amorphous Ga-Zn oxide (Ga:Zn = 5:1), Ga atom (bonded to 5 O at 1.88 to 2.01 Å) (the lower in coupling of 2 such), defect-free, quenched sample 1 by r2SCAN meta-GGA (remark: such values missed their lab check; a learned potential made the glass) => C_Q(⁷¹Ga) -16.5 MHz, quadrupole asymmetry parameter η 0.84
amorphous InGaO_x (In/Ga = 1/5), Ga atom (bonded to 5 O at 1.91 to 2.07 Å), pristine, quenched model 1 by LAK on r2SCAN geometries (remark: such values missed their lab check; a learned potential made the glass) => C_Q(⁷¹Ga) 15.5 MHz
Ga2O3 in the amorphous phase, Ga atom (bonded to 5 O; to 6 O without the defect; 1.98 Å from the defect) at an O vacancy (charge 0; the missing O was bonded to 4 Ga; nearest metals Ga at 1.4 Å, Ga at 2.0 Å, Ga at 2.1 Å, Ga at 2.2 Å and Ga at 3.4 Å) by LAK on r2SCAN geometries (remark: such values missed their lab check; a learned potential made the glass) => C_Q(⁷¹Ga) -19.5 MHz
amorphous In-Ga-Zn oxide (In:Ga:Zn = 1:2:1), Ga atom (neighbours O at 1.83, 1.84, 1.93, 1.96 and 2.20 Å; nearest metal Ga at 3.01 Å; 2.26 Å from the defect) at interstitial H (charge +1; as a hydroxyl; nearest metals Ga at 2.3 Å, Zn at 2.4 Å, Ga at 2.5 Å, Zn at 2.7 Å and Ga at 2.9 Å) by LAK on r2SCAN geometries (remark: such values missed their lab check; a learned potential made the glass) => C_Q(⁷¹Ga) -11.9 MHz, quadrupole asymmetry parameter η 0.83
amorphous In-Ga-Zn oxide (In:Ga:Zn = 1:3:2), Ga atom (bonded to 5 O at 1.87 to 2.03 Å), defect-free, quenched sample 1 by LAK on r2SCAN geometries (remark: such values missed their lab check; a learned potential made the glass) => C_Q(⁷¹Ga) -10.9 MHz
amorphous InGaO_x (In/Ga = 1/1), Ga atom (bonded to 5 O; 2.79 Å from the defect) at interstitial H (charge -1; as a hydroxyl; nearest metals Ga at 2.5 Å, In at 2.6 Å, Ga at 2.8 Å, In at 3.2 Å and In at 3.3 Å) by LAK on r2SCAN geometries (remark: such values missed their lab check; a learned potential made the glass; metals trap two of the electrons, and in HSE06 such forms are almost never as stable as charge +1) => C_Q(⁷¹Ga) 17.4 MHz
amorphous In-Ga-Zn-O (In:Ga:Zn = 1:3:6), Ga atom (bonded to 4 O; 3.88 Å from the defect) at interstitial H (charge -1; as a hydroxyl; nearest metals Zn at 2.3 Å, Zn at 2.4 Å, Ga at 2.4 Å, Zn at 2.7 Å and Zn at 2.9 Å) by LAK on r2SCAN geometries (remark: such values missed their lab check; a learned potential made the glass; metals trap two of the electrons, and in HSE06 such forms are almost never as stable as charge +1) => C_Q(⁷¹Ga) -11.8 MHz
amorphous In-Ga-Zn oxide (In:Ga:Zn = 2:1:1), Ga atom (bonded to 5 O; 2.60 Å from the defect) at interstitial H (charge -1; as a hydroxyl; nearest metals Ga at 2.4 Å, Zn at 2.6 Å, Ga at 2.6 Å, Ga at 2.6 Å and In at 2.9 Å) by LAK on r2SCAN geometries (remark: such values missed their lab check; a learned potential made the glass; the structure isn't a minimum in HSE06; metals trap two of the electrons, and in HSE06 such forms are almost never as stable as charge +1; includes a lasting rearrangement of the glass) => C_Q(⁷¹Ga) -5.1 MHz
a-InGaZnO4 (low density, 4.75 g/cc), Ga atom (bonded to 4 O; 3.52 Å from the defect) at interstitial H (charge -1; as H on metal; nearest metals In at 1.7 Å, Ga at 2.8 Å, Ga at 3.5 Å and Zn at 3.7 Å) by HSE06 on r2SCAN geometries (remark: such values missed their lab check; a learned potential made the glass; usually not the lowest form at this charge) => C_Q(⁷¹Ga) -22.0 MHz
amorphous In-Ga-Zn-O (In:Ga:Zn = 3:1:2), Ga atom (bonded to 4 O at 1.82 to 1.88 Å) (the lower in coupling of 2 such), pristine, quenched model 2 by r2SCAN meta-GGA (remark: such values missed their lab check; a learned potential made the glass) => C_Q(⁷¹Ga) 11.2 MHz, quadrupole asymmetry parameter η 0.41
amorphous In-Ga-Zn-O (In:Ga:Zn = 4:2:3), Ga atom (bonded to 4 O; 2.46 Å from the defect) at an O vacancy (charge +2; the missing O was bonded to 1 In, 1 Ga and 1 Zn; nearest metals Zn at 2.0 Å, Ga at 2.5 Å, In at 2.5 Å, Zn at 3.2 Å and Ga at 3.6 Å) by r2SCAN meta-GGA (remark: such values missed their lab check; a learned potential made the glass) => C_Q(⁷¹Ga) 19.0 MHz, quadrupole asymmetry parameter η 0.50
amorphous In-Ga-Zn-O (In:Ga:Zn = 1:1:2), Ga atom (bonded to 4 O at 1.80 to 1.89 Å), pristine, quenched model 3 by r2SCAN meta-GGA (remark: such values missed their lab check; a learned potential made the glass) => C_Q(⁷¹Ga) 16.2 MHz, quadrupole asymmetry parameter η 0.71
amorphous In-Ga-Zn-O (In:Ga:Zn = 4:1:1), Ga atom (with a share of the trapped electrons; neighbours O at 1.88, 1.88 and 1.90 Å; nearest metal In at 2.77 Å; 1.32 Å from the defect) at an O vacancy (charge 0; the missing O was bonded to 2 In, 1 Ga and 1 Zn; nearest metals Ga at 1.3 Å, In at 2.0 Å, In at 2.4 Å, Zn at 2.5 Å and In at 3.5 Å) by r2SCAN meta-GGA (remark: such values missed their lab check; a learned potential made the glass) => C_Q(⁷¹Ga) -11.6 MHz, quadrupole asymmetry parameter η 0.57
amorphous In-Ga-Zn oxide (In:Ga:Zn = 5:1:6), Ga atom (bonded to 4 O; 2.83 Å from the defect) at interstitial H (charge -1; as H on metal; nearest metals Zn at 1.7 Å, Zn at 1.7 Å, Ga at 2.8 Å, Zn at 3.0 Å and In at 3.1 Å) by LAK on r2SCAN geometries (remark: such values missed their lab check; a learned potential made the glass; usually not the lowest form at this charge) => C_Q(⁷¹Ga) 16.0 MHz
amorphous In-Ga-Zn oxide (In:Ga:Zn = 1:1:4), Ga atom (bonded to 4 O; 3.66 Å from the defect) at an O vacancy holding one H (charge +1; as H on metal; the missing O was bonded to 4 Zn; nearest metals Zn at 2.1 Å, Zn at 2.3 Å, Zn at 2.4 Å, Zn at 2.6 Å and Zn at 3.3 Å) by HSE06 on r2SCAN geometries (remark: such values missed their lab check; a learned potential made the glass; includes a lasting rearrangement of the glass) => C_Q(⁷¹Ga) 25.4 MHz
amorphous GaZnO_x (Ga/Zn = 2/1), Ga atom (bonded to 4 O; 3.53 Å from the defect) at an O vacancy holding two H (charge +2; as one H on metal and a hydroxyl; the missing O was bonded to 3 Ga; nearest metals Ga at 1.6 Å, Ga at 2.0 Å, Ga at 2.3 Å, Zn at 3.1 Å and Ga at 3.2 Å) by r2SCAN meta-GGA (remark: such values missed their lab check; a learned potential made the glass) => C_Q(⁷¹Ga) 22.6 MHz, quadrupole asymmetry parameter η 0.83
amorphous InGaO_x (In/Ga = 1/2), Ga atom (bonded to 5 O; to 4 O without the defect; 3.83 Å from the defect) at interstitial H (charge -1; as a hydroxyl; nearest metals Ga at 2.5 Å, In at 2.6 Å, Ga at 2.7 Å, In at 2.7 Å and In at 3.5 Å) by r2SCAN meta-GGA (remark: such values missed their lab check; a learned potential made the glass; metals trap two of the electrons, and in HSE06 such forms are almost never as stable as charge +1; includes a lasting rearrangement of the glass) => C_Q(⁷¹Ga) 11.3 MHz, quadrupole asymmetry parameter η 0.20
amorphous In-Ga-Zn-O (In:Ga:Zn = 5:1:3), Ga atom (bonded to 4 O; 3.93 Å from the defect) at interstitial H (charge -1; as a hydroxyl; nearest metals Zn at 2.3 Å, Zn at 2.6 Å, Zn at 2.6 Å, In at 2.7 Å and Ga at 3.0 Å) by HSE06 on r2SCAN geometries (remark: such values missed their lab check; a learned potential made the glass; it may ionize in a larger cell; metals trap two of the electrons, and in HSE06 such forms are almost never as stable as charge +1) => C_Q(⁷¹Ga) 19.3 MHz
amorphous GaZnO_x (Ga/Zn = 1/5), Ga atom (bonded to 4 O; 3.45 Å from the defect) at an O vacancy holding two H (charge 0; as two H on metals; the missing O was bonded to 4 Zn; nearest metals Zn at 1.7 Å, Zn at 1.8 Å, Zn at 2.8 Å, Zn at 2.9 Å and Zn at 3.7 Å) by r2SCAN meta-GGA (remark: such values missed their lab check; a learned potential made the glass) => C_Q(⁷¹Ga) -22.0 MHz, quadrupole asymmetry parameter η 0.35
amorphous InGaO_x (In/Ga = 2/1), Ga atom (bonded to 5 O; 3.30 Å from the defect) at an O vacancy (charge 0; the missing O was bonded to 2 In and 1 Ga; nearest metals In at 1.7 Å, In at 1.7 Å, Ga at 2.6 Å, Ga at 3.1 Å and Ga at 3.3 Å) by LAK on r2SCAN geometries (remark: such values missed their lab check; a learned potential made the glass; it may ionize in a larger cell) => C_Q(⁷¹Ga) -23.7 MHz